First-principles data

a-Ga-Zn-O (cation ratio Ga:Zn = 1:2), O atom (bonded to 2 Ga and 1 Zn; 3.55 Å from the defect) at an O vacancy (charge +2; the missing O was bonded to 1 Ga and 2 Zn; nearest metals Zn at 2.5 Å, Zn at 2.5 Å, Ga at 2.9 Å, Ga at 3.1 Å and Ga at 3.4 Å) | LAK on r2SCAN geometries (remark: such values missed their lab check; a learned potential made the glass; includes a lasting rearrangement of the glass) | quadrupole coupling C_Q of ¹⁷O: 5.02 MHz
amorphous InGaZnO_x (In/Ga/Zn molar ratio 1/4/1), O atom (neighbours Ga at 1.79 Å (which has 4 O), Zn at 2.02 Å (4 O), In at 2.14 Å (5 O); H at 2.22 Å; 2.22 Å from the defect) at interstitial H (charge -1; as H on metal; nearest metals Ga at 1.5 Å, Zn at 1.7 Å, Ga at 2.9 Å, Ga at 3.3 Å and Ga at 3.4 Å) | LAK on r2SCAN geometries (remark: such values missed their lab check; a learned potential made the glass; usually not the lowest form at this charge) | quadrupole coupling C_Q of ¹⁷O: 5.25 MHz | field-gradient asymmetry η: 0.38
amorphous InGaZnO4 (cooled at 270 K/ps), O atom (bonded to 1 In and 3 Zn; 3.28 Å from the defect) at an O vacancy holding one H (charge +1; as H on metal; the missing O was bonded to 1 In, 1 Ga and 2 Zn; nearest metals Zn at 1.6 Å, In at 2.2 Å, Zn at 2.6 Å, Ga at 3.1 Å and In at 3.4 Å) | r²SCAN (remark: such values missed their lab check; a learned potential made the glass; includes a lasting rearrangement of the glass) | quadrupole coupling C_Q of ¹⁷O: 2.06 MHz | field-gradient asymmetry η: 0.16
a-In-Ga-O (cation ratio In:Ga = 2:1), O atom (bonded to 2 In and 2 Ga; 3.04 Å from the defect) at an O vacancy holding one H (charge +1; as H on metal; the missing O was bonded to 2 In and 1 Ga; nearest metals In at 2.0 Å, In at 2.1 Å, Ga at 2.8 Å, In at 3.1 Å and Ga at 3.2 Å) | r²SCAN (remark: such values missed their lab check; a learned potential made the glass; includes a lasting rearrangement of the glass) | quadrupole coupling C_Q of ¹⁷O: 4.59 MHz | field-gradient asymmetry η: 0.86
amorphous InGaZnO_x (In/Ga/Zn molar ratio 2/1/1), O atom (bonded to 2 In and 2 Ga at 1.88 to 2.41 Å), quenched structure 3, no defects | r²SCAN (remark: such values missed their lab check; a learned potential made the glass) | quadrupole coupling C_Q of ¹⁷O: -3.75 MHz | field-gradient asymmetry η: 0.42
non-crystalline In₂O₃, O atom (bonded to 3 In; 1.66 Å from the defect) at interstitial H (charge -1; as a hydroxyl; nearest metals In at 2.6 Å, In at 2.7 Å, In at 2.8 Å, In at 2.9 Å and In at 2.9 Å) | HSE06 on r2SCAN geometries (remark: such values missed their lab check; a learned potential made the glass; it may ionize in a larger cell; metals trap two of the electrons, and in HSE06 such forms are almost never as stable as charge +1; includes a lasting rearrangement of the glass) | quadrupole coupling C_Q of ¹⁷O: 3.92 MHz
amorphous InGaZnO_x (In/Ga/Zn molar ratio 2/3/1), O atom (bonded to 1 In and 3 Ga; to 3 Ga without the defect; 3.13 Å from the defect) at interstitial H (charge -1; as a hydroxyl; nearest metals Ga at 2.5 Å, Ga at 2.6 Å, Ga at 2.6 Å, In at 2.9 Å and In at 2.9 Å) | HSE06 on r2SCAN geometries (remark: such values missed their lab check; a learned potential made the glass; it may ionize in a larger cell; metals trap two of the electrons, and in HSE06 such forms are almost never as stable as charge +1) | quadrupole coupling C_Q of ¹⁷O: 3.11 MHz
a-In-Ga-O (cation ratio In:Ga = 3:1), O atom (bonded to 2 In and 1 Ga; 1.70 Å from the defect) at an O vacancy holding two H (charge +2; as one H on metal and a hydroxyl; the missing O was bonded to 1 In and 2 Ga; nearest metals Ga at 1.7 Å, Ga at 2.2 Å, In at 2.4 Å, In at 3.2 Å and Ga at 3.4 Å) | r²SCAN (remark: such values missed their lab check; a learned potential made the glass; includes a lasting rearrangement of the glass; the sign means little, as η is near 1) | quadrupole coupling C_Q of ¹⁷O: -2.42 MHz | field-gradient asymmetry η: 0.98
amorphous InGaZnO_x (In/Ga/Zn molar ratio 3/1/2), O atom (bonded to 2 In and 1 Ga; 3.05 Å from the defect) at an O vacancy holding two H (charge 0; as two H on metals; the missing O was bonded to 2 In and 1 Ga; nearest metals Ga at 1.8 Å, In at 2.1 Å, In at 2.4 Å, Ga at 3.4 Å and Zn at 3.5 Å) | r²SCAN (remark: such values missed their lab check; a learned potential made the glass) | quadrupole coupling C_Q of ¹⁷O: 5.12 MHz | field-gradient asymmetry η: 0.44
amorphous In-Zn oxide (In:Zn = 1:3), O atom (bonded to 2 In and 2 Zn; 2.99 Å from the defect) at an O vacancy (charge +2; the missing O was bonded to 3 In and 1 Zn; nearest metals Zn at 1.7 Å, In at 2.6 Å, In at 2.7 Å, In at 2.8 Å and Zn at 3.2 Å) | LAK on r2SCAN geometries (remark: such values missed their lab check; a learned potential made the glass; includes a lasting rearrangement of the glass) | quadrupole coupling C_Q of ¹⁷O: -1.44 MHz
amorphous InGaZnO_x (In/Ga/Zn molar ratio 4/1/1), O atom (bonded to 2 In and 1 Ga; 3.31 Å from the defect) at interstitial H (charge -1; as H on metal; nearest metals In at 1.9 Å, In at 2.1 Å, In at 2.9 Å, In at 3.0 Å and Zn at 3.4 Å) | HSE06 on r2SCAN geometries (remark: such values missed their lab check; a learned potential made the glass; usually not the lowest form at this charge) | quadrupole coupling C_Q of ¹⁷O: 5.47 MHz
amorphous InGaZnO_x (In/Ga/Zn molar ratio 1/1/4), O atom (bonded to 1 In and 3 Zn at 1.99 to 2.37 Å), quenched structure 4, no defects | r2SCAN with semicore states (remark: such values missed their lab check; a learned potential made the glass) | quadrupole coupling C_Q of ¹⁷O: -2.84 MHz
a-Ga-Zn-O (cation ratio Ga:Zn = 2:1), O atom (bonded to 3 Ga at 1.90 to 2.00 Å), quenched structure 1, no defects | r²SCAN (remark: such values missed their lab check; a learned potential made the glass) | quadrupole coupling C_Q of ¹⁷O: 6.79 MHz | field-gradient asymmetry η: 0.45
amorphous InGaZnO_x (In/Ga/Zn molar ratio 3/1/1), O atom (bonded to 2 In and 1 Ga; 2.56 Å from the defect) at an O vacancy holding one H (charge -1; as H on metal; the missing O was bonded to 3 In; nearest metals In at 1.8 Å, In at 1.9 Å, In at 2.1 Å, Ga at 3.5 Å and In at 3.7 Å) | HSE06 on r2SCAN geometries (remark: such values missed their lab check; a learned potential made the glass; it may ionize in a larger cell; metals trap two of the electrons, and in HSE06 such forms are almost never as stable as charge +1) | quadrupole coupling C_Q of ¹⁷O: 5.53 MHz
non-crystalline Ga₂O₃, O atom (bonded to 3 Ga; 3.46 Å from the defect) at an O vacancy (charge 0; the missing O was bonded to 3 Ga; nearest metals Ga at 1.3 Å, Ga at 1.8 Å, Ga at 1.9 Å, Ga at 3.2 Å and Ga at 3.4 Å) | LAK on r2SCAN geometries (remark: such values missed their lab check; a learned potential made the glass; includes a lasting rearrangement of the glass) | quadrupole coupling C_Q of ¹⁷O: 5.72 MHz
amorphous InGaZnO_x (In/Ga/Zn molar ratio 2/1/2), O atom (bonded to 2 In, 1 Ga and 1 Zn; 3.47 Å from the defect) at interstitial H (charge -1; as a hydroxyl; nearest metals Ga at 2.3 Å, In at 2.4 Å, In at 2.6 Å, Zn at 2.7 Å and In at 2.9 Å) | r²SCAN (remark: such values missed their lab check; a learned potential made the glass; metals trap two of the electrons, and in HSE06 such forms are almost never as stable as charge +1) | quadrupole coupling C_Q of ¹⁷O: -2.98 MHz | field-gradient asymmetry η: 0.84
amorphous InGaZnO_x (In/Ga/Zn molar ratio 1/1/2), O atom (bonded to 1 Ga and 2 Zn; 3.70 Å from the defect) at an O vacancy (charge 0; the missing O was bonded to 2 Ga and 1 Zn; nearest metals Ga at 1.5 Å, Ga at 1.8 Å, Ga at 3.2 Å, Zn at 3.3 Å and Zn at 3.4 Å) | HSE06 on r2SCAN geometries (remark: such values missed their lab check; a learned potential made the glass; includes a lasting rearrangement of the glass) | quadrupole coupling C_Q of ¹⁷O: 5.47 MHz
amorphous InGaZnO_x (In/Ga/Zn molar ratio 1/3/2), O atom (bonded to 3 Ga and 1 Zn at 1.85 to 2.34 Å), quenched structure 1, no defects | r²SCAN (remark: such values missed their lab check; a learned potential made the glass) | quadrupole coupling C_Q of ¹⁷O: -3.88 MHz | field-gradient asymmetry η: 0.54
amorphous InGaZnO_x (In/Ga/Zn molar ratio 1/2/1), O atom (bonded to 2 In and 2 Ga; 2.99 Å from the defect) at interstitial H (charge +1; as a hydroxyl; nearest metals In at 2.5 Å, Ga at 2.5 Å, In at 2.6 Å, Ga at 3.0 Å and Ga at 3.0 Å) | r²SCAN (remark: such values missed their lab check; a learned potential made the glass; includes a lasting rearrangement of the glass) | quadrupole coupling C_Q of ¹⁷O: -2.24 MHz | field-gradient asymmetry η: 0.69
a-In-Zn-O (cation ratio In:Zn = 5:1), O atom (bonded to 3 In and 1 Zn; 3.85 Å from the defect) at interstitial H (charge +1; as a hydroxyl; nearest metals In at 2.4 Å, In at 2.5 Å, In at 2.6 Å, In at 2.8 Å and In at 3.3 Å) | HSE06 on r2SCAN geometries (remark: such values missed their lab check; a learned potential made the glass) | quadrupole coupling C_Q of ¹⁷O: 2.47 MHz
amorphous InGaZnO_x (In/Ga/Zn molar ratio 1/3/6), O atom (bonded to 1 Ga and 3 Zn; 3.24 Å from the defect) at interstitial H (charge +1; as a hydroxyl; nearest metals Zn at 2.4 Å, Zn at 2.5 Å, Zn at 2.7 Å, Ga at 2.9 Å and In at 2.9 Å) | HSE06 on r2SCAN geometries (remark: such values missed their lab check; a learned potential made the glass; the sign means little, as η is near 1) | quadrupole coupling C_Q of ¹⁷O: 3.73 MHz
amorphous In-Ga-Zn oxide (In:Ga:Zn = 3:2:1), O atom (bonded to 3 Ga; 3.87 Å from the defect) at interstitial H (charge -1; as a hydroxyl; nearest metals Ga at 2.3 Å, Zn at 2.5 Å, Ga at 2.6 Å, In at 2.8 Å and In at 2.8 Å) | r²SCAN (remark: such values missed their lab check; a learned potential made the glass; metals trap two of the electrons, and in HSE06 such forms are almost never as stable as charge +1; includes a lasting rearrangement of the glass) | quadrupole coupling C_Q of ¹⁷O: 4.64 MHz | field-gradient asymmetry η: 0.46
amorphous In-Ga-Zn oxide (In:Ga:Zn = 5:1:3), O atom (bonded to 2 In, 1 Ga and 1 Zn; 2.95 Å from the defect) at an O vacancy (charge +2; the missing O was bonded to 2 In and 1 Zn; nearest metals Zn at 2.2 Å, In at 2.3 Å, In at 2.7 Å, Zn at 3.2 Å and In at 3.3 Å) | HSE06 on r2SCAN geometries (remark: such values missed their lab check; a learned potential made the glass) | quadrupole coupling C_Q of ¹⁷O: 3.09 MHz
amorphous In-Zn oxide (In:Zn = 1:5), O atom (bonded to 1 In and 3 Zn; 3.98 Å from the defect) at interstitial H (charge -1; as a hydroxyl; nearest metals Zn at 2.4 Å, Zn at 2.4 Å, Zn at 2.6 Å, Zn at 2.8 Å and Zn at 2.9 Å) | HSE06 on r2SCAN geometries (remark: such values missed their lab check; a learned potential made the glass; it may ionize in a larger cell; metals trap two of the electrons, and in HSE06 such forms are almost never as stable as charge +1; includes a lasting rearrangement of the glass) | quadrupole coupling C_Q of ¹⁷O: -1.66 MHz